At the HSE06+D3(BJ) level, ZrPt$_{2}$S$_{2}$Se$_{4}$ [P3m1] (remark: doubtful: it includes the strain energy of another functional's geometry) shows a formation enthalpy of -0.86 eV atom⁻¹.
At the DFT-PBEsol level, Pd$_{2}$HfGe$_{2}$ [I4/mmm] shows a formation enthalpy of -0.52 eV atom⁻¹.
According to PET-OMat-S+D3(BJ) (machine-learned potential), Li$_{2}$YAlSeS$_{3}$ [Pm] has a formation enthalpy of -1.57 eV atom⁻¹.
According to DFT-r2SCAN, Zr2PdPtCu2In2 [P-4m2] has a formation enthalpy of -0.60 eV atom⁻¹.
According to DFT-PBEsol, Cu$_{2}$GaBTe$_{3}$Se [P1] has a formation enthalpy of -0.08 eV atom⁻¹.
At the DFT-r2SCAN level, BePb$_{2}$Sn$_{3}$Te$_{6}$ [C2/m] shows a formation enthalpy of -0.25 eV atom⁻¹.
At the DFT-r2SCAN level, CaAlSnH [P3m1] shows a formation enthalpy of -0.45 eV atom⁻¹.
At the r2SCAN+D3(BJ)-ATM level, Ba$_{3}$Lu$_{2}$Se$_{6}$ [I4/mmm] shows a formation enthalpy of -2.21 eV atom⁻¹.